Calculated properties

Task: estimate the r²SCAN result for Ca3PbSn2 in Cmcm.
Answer: E_compound − E_competing phases 2 meV per atom and cohesive energy Ec 3.31 eV/atom

Task: estimate the r²SCAN result for Na2Li4Br3Cl3 in Cm.
Answer: E_compound − E_competing phases 39 meV per atom

Q: What does r²SCAN+rVV10 give for K2CuAuI4 in Fmm2?
A: The E_compound − E_competing phases is 70 meV per atom.

Q: What does r²SCAN+rVV10 give for CaHF in Pnma?
A: The E_compound − E_competing phases is 35 meV per atom.

Task: estimate the r²SCAN+rVV10 result for TiTa6W in R3m.
Answer: E_compound − E_competing phases 42 meV per atom and electronic density of states at the Fermi level N(EF) 1.16 per eV per atom

Task: estimate the r²SCAN result for ZrZnGa2 in P4/mmm.
Answer: E_compound − E_competing phases -13 meV per atom and electronic density of states at the Fermi level N(EF) 0.22 per eV per atom

Task: estimate the r²SCAN result for TiP in P6_3/mmc.
Answer: E_compound − E_competing phases 47 meV per atom and electronic density of states at the Fermi level N(EF) 0.74 per eV per atom

Task: estimate the r²SCAN result for BaNb2O5 in Pmma.
Answer: E_compound − E_competing phases 43 meV per atom and electronic density of states at the Fermi level N(EF) 0.25 per eV per atom

Q: What does r²SCAN give for Zn4P2Se in I-4m2?
A: The E_compound − E_competing phases is 49 meV per atom.

Q: What does r²SCAN+rVV10 give for Th2NbN3 in Immm?
A: The E_compound − E_competing phases is 91 meV per atom and the electronic density of states at the Fermi level N(EF) is 0.38 per eV per atom.

Task: estimate the r²SCAN result for MoO2F2 in Cc.
Answer: E_compound − E_competing phases 25 meV per atom

Q: What does r²SCAN give for NaMgAl(CN2)F4 in Pnma?
A: The E_compound − E_competing phases is 68 meV per atom.

Task: estimate the r²SCAN result for Li5NdB16O28 in P1.
Answer: E_compound − E_competing phases 41 meV per atom

Q: What does r²SCAN+rVV10 give for YBr3(ClO2)2 in P-1?
A: The E_compound − E_competing phases is 262 meV per atom.

Q: What does r²SCAN+rVV10 give for Tl2Ba3I8 in C2?
A: The E_compound − E_competing phases is 34 meV per atom.

Q: What does r²SCAN+rVV10 give for AgAlGeSe4 in I-4?
A: The E_compound − E_competing phases is 41 meV per atom and the cohesive energy Ec is 3.61 eV/atom.

Q: What does r²SCAN+rVV10 give for Nb10O23I4 in Cmm2?
A: The E_compound − E_competing phases is 28 meV per atom and the cohesive energy Ec is 6.36 eV/atom.

Task: estimate the r²SCAN result for KCaIrH6 in F-43m.
Answer: E_compound − E_competing phases -14 meV per atom

Task: estimate the r²SCAN+rVV10 result for Lu3Ni3Pb2 in Cmcm.
Answer: E_compound − E_competing phases 33 meV per atom and electronic density of states at the Fermi level N(EF) 0.56 per eV per atom

Task: estimate the r²SCAN+rVV10 result for RbTl2BS3 in P21/m.
Answer: E_compound − E_competing phases -7 meV per atom

Task: estimate the r²SCAN result for Li3PdTl2 in P4/mmm.
Answer: E_compound − E_competing phases 36 meV per atom

Task: estimate the r²SCAN result for VW8AlSi2 in P42/mmc.
Answer: E_compound − E_competing phases 31 meV per atom and electronic density of states at the Fermi level N(EF) 0.45 per eV per atom

Q: What does r²SCAN give for IrPtB in Fddd?
A: The E_compound − E_competing phases is -45 meV per atom and the electronic density of states at the Fermi level N(EF) is 0.39 per eV per atom.

Q: What does r²SCAN give for La3IrPt2Sn3 in P-62m?
A: The E_compound − E_competing phases is -44 meV per atom and the electronic density of states at the Fermi level N(EF) is 0.30 per eV per atom.

Q: What does r²SCAN+D4 give for AgBiSeS in Cmc2_1?
A: The E_compound − E_competing phases is 39 meV per atom.

Task: estimate the r²SCAN+rVV10 result for Tl2TiO3 in Pnma.
Answer: E_compound − E_competing phases 16 meV per atom

Task: estimate the r²SCAN+rVV10 result for Hg2AlF5·2H2O in I4cm.
Answer: E_compound − E_competing phases -13 meV per atom

Q: What does r²SCAN+rVV10 give for TlIn2Bi2 in P-3m1?
A: The E_compound − E_competing phases is 35 meV per atom and the electronic density of states at the Fermi level N(EF) is 0.33 per eV per atom.

Q: What does r²SCAN give for Ti4Tc2C5 in P-3m1?
A: The E_compound − E_competing phases is -5 meV per atom and the electronic density of states at the Fermi level N(EF) is 0.27 per eV per atom.

Task: estimate the r²SCAN+rVV10 result for SrSbH in P2_1/m.
Answer: E_compound − E_competing phases 93 meV per atom and electronic density of states at the Fermi level N(EF) 0.13 per eV per atom

Q: What does r²SCAN give for Rb2KPOS3 in Cm?
A: The E_compound − E_competing phases is 38 meV per atom.

Q: What does r²SCAN+rVV10 give for MoSe2O7 in P1?
A: The E_compound − E_competing phases is 48 meV per atom.